Simulation summary

A silicon atom occupying a nitrogen lattice site in Al7BN8 (Cm) (ordered alloy, substitution at a 2a site surrounded by 1 boron and 3 aluminum atoms, on average 1.83 Å away) was studied in HSE06, where its nearest-neighbour Si–N distance, charge state +5 equals 1.78 Å, its Si dopant offset from the lattice site at q = +5 equals 1.57 Å, its nearest-neighbour Si–N distance, charge state +4 equals 1.80 Å, its Si dopant offset from the lattice site at q = +4 equals 1.40 Å, its nearest-neighbour Si–N distance, charge state +3 equals 1.85 Å and its Si dopant offset from the lattice site at q = +3 equals 1.30 Å.